Q: What does r2SCAN+rVV10 give for non-crystalline Si88H12 (2.099 g/cm3) (remark: a learned potential made the glass)?
A: The pressure is -0.6 GPa.

Q: What does r2SCAN+rVV10 give for amorphous Si51H49 at 1.760 g/cm³ (remark: a learned potential made the glass)?
A: The pressure is 2.4 GPa.

Q: What does r2SCAN+rVV10 give for non-crystalline Si68N12H20 (2.154 g/cm3) (remark: a learned potential made the glass)?
A: The pressure is 0.3 GPa.

Q: What does r2SCAN+rVV10 give for non-crystalline Si48N52 (2.686 g/cm3) (remark: a learned potential made the glass)?
A: The pressure is -6.8 GPa.

Q: What does r2SCAN+rVV10 give for non-crystalline B40C26N29H5 (2.965 g/cm3) (remark: a learned potential made the glass; the glass is under strong stress)?
A: The pressure is 14.1 GPa.

Task: estimate the r2SCAN+rVV10 result for non-crystalline Si95H5 (2.243 g/cm3) (remark: a learned potential made the glass).
Answer: pressure -0.3 GPa

Q: What does r2SCAN+rVV10 give for non-crystalline C84H16 (2.665 g/cm3) (remark: a learned potential made the glass; the glass is under strong stress)?
A: The pressure is 15.1 GPa.

Q: What does r2SCAN+rVV10 give for non-crystalline C95H5 (3.457 g/cm3) (remark: a learned potential made the glass; the glass is under strong stress)?
A: The pressure is 31.3 GPa.